Crystal  System  Theory  Remark  Result
GeSe glass  reaction Ge-Se + HCl → Ge-Cl + H-Se of one molecule with one Ge-Se bond, reacted configuration for one typical 2.4 Å bond, starting first shell of attacked Ge: 4 Se, of departing Se: 2 Ge, starting angle at Se 98°  r2SCAN+rVV10  a learned potential made the glass  Bader charge of the attacked Ge 1.11 e; Bader charge of the leaving Se -0.20 e; Bader charge of the molecule's Cl -0.58 e; Bader charge of the transferred H -0.04 e
GeO$_{2}$ glass  reaction Ge-O + CH3OH → Ge-OCH3 + H-O of one molecule with one Ge-O bond, one site picked for a low TS, d(Ge–O) = 1.77 Å, CN(attacked Ge) = 4 O, CN(leaving O) = 2 Ge, θ(Ge–O–Ge) = 124°, pre-reactive complex  r2SCAN+rVV10  a learned potential made the glass; other bonds change too  Bader charge of the attacked Ge 2.49 e; Bader charge of the leaving O -1.26 e; Bader charge of the molecule's O -1.21 e; Bader charge of the transferred H 0.66 e
amorphous GeSe2  reaction Ge-Se + NH3 → Ge-NH2 + H-Se of one molecule with one Ge-Se bond, at one 2.35 Å bond picked as typical, with the attacked Ge bonded to 4 Se, and the leaving Se to 2 Ge at an angle of 107° to the bond, with the molecule beside it, before it reacts  r2SCAN+rVV10  a learned potential made the glass  Bader charge of the attacked Ge 0.98 e; Bader charge of the leaving Se -0.47 e; Bader charge of the molecule's N -1.23 e; Bader charge of the transferred H 0.41 e